DFT results

H/Ge(100)-(2×1) (1 ML, one H per dimer atom), Cl atom (bonded to Ge of the surface) of the adsorbed product of the step Ge-H* + BCl3 → Ge-Cl* + BHCl2, areal coverage of 0.78 per square nanometer
functional: HSE06 ΔSCF on r²SCAN+rVV10 geometries
remark: the product may have lower forms
Cl 2p3/2 binding energy (referenced to the vacuum level of the adsorbate-free surface, calibrated to one measured line): 203.07 eV

Si0.5Ge0.5(100), with OH on each dimer's Si and H on its Ge, on alternate sides of the row, Cl atom (bonded to Si of the surface) of reacted ClF3 (split into Cl (on Si) and 3 × F (on Si)), coverage 0.82 per nm²
functional: PBEsol ΔSCF on r²SCAN+rVV10 geometries
remark: one random arrangement of the alloy; other products may be lower
Cl 2p3/2 binding energy (referenced to the vacuum level of the adsorbate-free surface, calibrated to one measured line): 204.35 eV

hydroxylated m-HfO$_{2}$($\bar{1}$11) slab with 2.3 singly coordinated and 2.3 bridge-bonded OH groups per nm² of surface, Cl atom (bonded to In) of intact adsorbed InCl3, areal coverage of 0.76 per square nanometer
functional: HSE06 ΔSCF on r²SCAN+rVV10 geometries
remark: its lab check passed, but had no case like this
Cl 2p3/2 binding energy (referenced to the vacuum level of the adsorbate-free surface, calibrated to one measured line): 203.43 eV

clean bixbyite In$_{2}$O$_{3}$(111) surface, Cl atom (in Cl3Ti; bonded to Ti; one of 2 alike) of reacted TiCl4 (split into Cl3Ti (on In and O) and Cl (on In)), areal coverage of 0.56 per square nanometer
functional: HSE06 ΔSCF on r²SCAN+rVV10 geometries
remark: its lab check passed, but had no case like this; other products may be lower
Cl 2p3/2 binding energy (referenced to the vacuum level of the adsorbate-free surface, calibrated to one measured line): 203.53 eV